According to HSE06 on r²SCAN+rVV10 geometries, polar orthorhombic (Pca21) Hf0.75Zr0.25O2 with Ti on 6.25% of the cation sites (stress-free, one quasi-random Hf23Zr7Ti2O64 cell, uniform polarization reversal through the tetragonal structure) has a computed VBM–CBM gap (at the transition state) of 4.90 eV. At the PBEsol ΔSCF on HSE06 geometries level, a Si atom (bonded to 4 Si at 2.34 to 2.35 Å; 2.7 Å from the defect's centre; 7.1 Å into the Si from the Si/SiO2 interface at the channel's lower face) at interstitial H (charge -1; 7.4 Å into the Si from the Si/SiO2 interface at the channel's lower face) in a stack of Hf0.5Zr0.5O2/SiO2 on a (001)-oriented silicon substrate (remark: atoms' shifts narrowly missed their lab check; one small model of the interface; the frozen core made Si's shifts 12% too large in test molecules) shows a Si 2p BE shift vs. the same atom without the defect of -0.38 eV, a contribution of initial-state effects to the silicon 2p XPS shift compared with the same atom without the defect of -0.35 eV and a final-state term of ΔE_B(Si 2p) relative to the same atom in the defect-free model of -0.03 eV.